DFT results

## AgZn3(CO3)4 (C2)
r2SCAN results
mean phonon frequency (Ag): 112 cm-1
mean phonon frequency (Zn): 163 cm-1
mean phonon frequency (C): 993 cm-1
mean phonon frequency (O): 516 cm-1